First-principles data

Formula	Space group	System	Theory	Result
Ta2MnS6	P-1, #2	-	r²SCAN+rVV10	stiffness coefficient c24 -7.0 GPa; stiffness coefficient c25 0.7 GPa; stiffness coefficient c26 -0.1 GPa; stiffness coefficient c34 -23.0 GPa; stiffness coefficient c35 0.1 GPa; stiffness coefficient c36 -0.6 GPa
Zn2AuAg2	Immm, #71	-	r²SCAN	ε′(633 nm) -15; optical dielectric constant (imaginary part, 633 nm) 12
SnHf4Te5	C2/m, #12	Sn-119 Mossbauer data	r²SCAN+rVV10	Sn isomer shift relative to CaSnO3 or SnO2 1.78 mm/s; tin quadrupole splitting Δ -0.12 mm/s; V_zz(Sn) 1.40 ×10²¹ V/m²; EFG asymmetry (Sn) 0.55
ZrMnBa2Te5	Cmc21, #36	-	HSE	calculated E_gap 0.69 eV
Pd2YCaSi4	Amm2, #38	-	r²SCAN	DOS at the Fermi level 0.32 per eV per atom
CaH4I2O10·4H2O	C2/c	-	r²SCAN+rVV10 shifted to the HSE06 gap	index of refraction for b-polarized light (589 nm) 1.70; index of refraction at 589 nm for light polarized 8° from the c-axis 1.73; n(589 nm) nearly ⊥ bc 1.78
MnPS3	P-31m, #162	-	r²SCAN+rVV10	conduction-band effective mass 1.20 m_e
Fe2SrTlBr8	P1, #1	-	r²SCAN+U+rVV10 shifted to the HSE06 gap	calculated optical absorption onset relative to E_g 0.75 eV; direct-transition absorption onset at α = 10 × 10⁴ cm⁻¹ 3.24 eV; α at 589 nm (direct transitions only) 0.00 per μm; ideal solar cell efficiency for a 0.5 μm thick absorber with direct absorption only 10.2 %
Ga2IrLa2	C2/m, #12	-	r²SCAN	Im ε_inter at ħω = 3 eV 13; Im ε_inter at ħω = 5 eV 7.4
GaCoHf	P-62m, #189	-	r²SCAN	abs(m_spin) on Co (SOC) 0.88 μ_B; total spin moment (SOC included) 0.25 μB per formula unit
C10H10Na2O8S2	P21/c, #14	-	r²SCAN+rVV10	stiffness coefficient c46 -4.4 GPa
Na2TlTiBr6	P1	-	r²SCAN+U+rVV10 shifted to the HSE06 gap	long-wavelength limit of the optical refractive index n_∞ 1.92; ε_∞ 3.68; index of refraction at 589 nm 2.00; double refraction at long wavelengths 0.023; double refraction for 589 nm light 0.034; direct-transition absorption onset at α = 1 × 10⁴ cm⁻¹ 2.65 eV